{"formula": "hexaiodobenzene (C₆I₆)", "case": "under biaxial strain of -2.25% in the (001) plane", "xc": "LDA", "electron effective mass m* [m_e]": 0.67}
{"formula": "C2H8CdI2N4O2", "sg": "P21/c", "xc": "SevenNet-l3i5+D3(BJ) (machine-learned potential)", "compression modulus [GPa]": 13}